First-principles data

When a pair made of a substitutional Mg impurity at the Zn site and a substitutional Ag impurity at the Zn site in B4 zinc oxide (charge 0, spin 1/2, about C1 symmetry, nucleus: O with 3 Zn at 1.94 to 1.99 Å and 1 Ag at 2.08 Å, 2.08 Å from the atom with the most spin) is calculated with HSE, the isotropic ¹⁷O hyperfine coupling a is -25.0 MHz, the axial ¹⁷O hyperfine coupling b (A∥ = a + 2b) is -27.3 MHz, the quadrupole coupling eQVzz/h of ¹⁷O is -2.23 MHz, the field-gradient asymmetry η is 0.25, the net spin on the atom (in its Voronoi cell) is 0.162 electrons and the net s spin on the atom (in its PAW sphere) is 0.004 electrons.